Simulation summary

crystal, space group, system, theory, theoretical minimum direct band gap [eV]
ordered Al₀.₅Ga₀.₅P₀.₇₅As₀.₂₅, Pm, at 0.5 GPa, GW (G0W0@PBE), 2.141
Sc5Al2N7, C2/m, -, WC, 1.231
ordered InGa₀.₅Al₀.₅O₃, P-6m2, -, GW (G0W0@PBE), 3.787
YAlPAs, R3m, on the lattice of InAlPAs, SCAN, 2.085